DFT results

crystal & case & functional & CQ(⁷⁵As) [MHz] & site spin magnetisation (Voronoi-cell integration) [electrons] \\
\hline
gallium monoarsenide & V_Ga–B_Ga, charge -2, spin 1/2, about Cs symmetry, nucleus: As with 1 B at 2.16 Å and 3 Ga at 2.49 Å, 3.48 Å from the atom with the most spin & DD-PBE0 on HSE06 geometries & 30.7 & 0.035 \\